Simulation summary

With HISS, we obtain for the Ag1 Au1 In2 Ni1(11-20) surface in P3m1, #156 (thickness t = 6.6 Å) a calculated bandgap of 0.00 eV.